amorphous Al2O3 on amorphous InGa3Zn2O8, W on Ga's site with added H (charge +4; 2.5 Å into the amorphous InGa3Zn2O8 from the interface; nearest its centre are O at 1.2 Å, H at 1.4 Å and W at 1.4 Å) in a stack by PBEsol on HSE06 geometries (remark: atoms' shifts narrowly missed their lab check; one small model of the interface; includes a wider rearrangement of the stack; an unsure alignment; a lower structure may be missing) → initial-state O 1s binding-energy shift caused by the defect (one atom 1.2 Å from the defect's centre) 1.79 eV, initial-state O 1s binding-energy shift caused by the defect (one atom 1.8 Å from the defect's centre) 1.16 eV, initial-state O 1s binding-energy shift caused by the defect (one atom 2.2 Å from the defect's centre) 2.36 eV, initial-state O 1s binding-energy shift caused by the defect (one atom 2.4 Å from the defect's centre) 1.20 eV, initial-state Ga 2p binding-energy shift caused by the defect (one atom 2.7 Å from the defect's centre) 0.40 eV, initial-state O 1s binding-energy shift caused by the defect (one atom 2.9 Å from the defect's centre, the lower in value of 2 sorts there) 0.57 eV